Calculated properties

* La2B3Br (P-6m2, no. 187): DFT-r2SCAN CIE 1976 lightness 68, a* 5, CIE b* -1, C* (CIELAB color) 5
* Y3Sn5Bi2 (Cmmm): r2SCAN+rVV10 CIE 1976 lightness 84, a* 1, CIE b* 0.00, C* (CIELAB color) 1
* RbRaNbS4 (P21/m): r2SCAN+rVV10 shifted to the HSE06 gap principal refractive index at 589 nm (axis nearly normal to the ab plane) 2.25, index of refraction along b at a wavelength of 589 nm 2.31, n(589 nm) at 7° from the a axis 2.34
* Cs2KCl3 (P-3m1, no. 164): r2SCAN+rVV10 electric field gradient Vzz at Cs -4.18 ×10²¹ V/m², Cs quadrupolar asymmetry parameter ηQ 0.00, magnitude of the Cs quadrupole coupling constant 0.347 MHz, highest NQR transition frequency for Cs 0.074 MHz, electric field gradient Vzz at K 1.02 ×10²¹ V/m², K quadrupolar asymmetry parameter ηQ 0.00